DFT results

- amorphous InGaZnO4 cooled from the melt at 3 K/ps, O atom (neighbours Ga at 1.87 Å (which has 4 O), In at 2.17 Å (5 O), In at 2.20 Å (5 O), Zn at 2.36 Å (4 O)), defect-free, quenched sample 3: r²SCAN ΔSCF (remark: not checked against measurements; a learned potential made the glass) XPS chemical shift ΔEb of the O 1s level relative to its mean in the defect-free film -0.15 eV